c-BN, Sb substitutional on B (Sb_B), charge state q = 0
functional: DFT-HSE06
remark: from a small supercell, whose images affect the defect strongly
Sb–N distance to the 3 nearest N neighbors: 1.90 Å
spring constant along the Sb–N axis for each of the 3 nearest N atoms: 28.0 eV/Å²
interatomic distance r(Sb–N) to the 4th closest N atom: 1.98 Å
k_stretch(Sb–N) for the 4th nearest N: 17.8 eV/Å²